monoclinic SrSeO3 (P21/m), Na on the Sr site, at the chemical potential limit most favorable to the defect by r2SCAN with HSE06 band edges (remark: further charges may be stable) => formation energy with Fermi level in mid gap -0.19 eV
cubic Hg3MgS4 (P-43m), Ce on the Hg site, at the chemical potential limit most favorable to the defect by r2SCAN+rVV10 with HSE06 band edges (remark: further charges may be stable) => formation energy with Fermi level in mid gap 0.90 eV